Simulation summary

compound; symmetry; case; functional; lowest static frequency in the superlattice at 300 K by SCPH in a potential corrected to PBEsol [cm⁻¹]; static frequency of the softest mode that doubles the cell at 300 K by SCPH in a potential corrected to PBEsol [cm⁻¹]; static frequency of the lowest optical mode at Γ at 300 K by SCPH in a potential corrected to PBEsol [cm⁻¹]; anharmonicity σ at 300 K by SCPH as relaxed by a learned potential corrected to PBEsol; volume at 300 K by SCPH in a potential corrected to PBEsol [Å³ per atom]; vibrational free energy at 300 K by SCPH in a potential corrected to PBEsol [meV per atom]
orthorhombic LiBaBr3; Cmcm, no. 63; temperature: 300; self-consistent phonons (a learned potential corrected by PBEsol, on DFT's structure as the potential relaxed it when warm); 23; 26; 46; 0.44; 28.73; -58.9